DFT results

PBEsol run on Ti8CN7 (Fm-3m, #225), Zr as a dilute alloying solute finished: Ti-site substitutional solution enthalpy of Zr = -1.64 eV, Ti-site substitutional solution enthalpy of Zr at solute saturation = 0.45 eV, volume change per Zr atom substituting for Ti = 5.5 Å³